Simulation summary

DFT (r2SCAN) gives the (051) surface of orthorhombic Y5Ni10Al2 [Imm2] (nonmagnetic calculation) a surface formation energy of 1.62 J/m2.

DFT (r2SCAN) gives the (10-10) surface of trigonal Na2Ca11Mg21Ga2O36 [P3m1] (remark: may be polar) a surface formation energy of 2.12 J/m2.

DFT (r2SCAN) predicts that the (011) surface of triclinic NaSr15Ir8Ta8O48 [P1] has a surface formation energy of 1.57 J/m2.

DFT (r2SCAN) predicts that the (103) surface of tetragonal SrCuAl3 [I4mm] has a surface formation energy of 1.08 J/m2.

DFT (r2SCAN) predicts that the (102) surface of monoclinic LiCaAlN2 [P2_1/c] has a surface formation energy of 1.06 J/m2.

r2SCAN+rVV10 predicts that the (10-2) surface of monoclinic Na3ScF6 [P2_1/c] (remark: perhaps lowered by a distortion) has a surface formation energy of 0.56 J/m2.

DFT (r2SCAN) predicts that the (010) surface of monoclinic Cd2Zn4(NH2)3F9 [P2_1] has a surface formation energy of 0.42 J/m2.

DFT (r2SCAN) predicts that the (101) surface of tetragonal Nb2CoOsSn2 [I-42d] has a surface formation energy of 1.88 J/m2.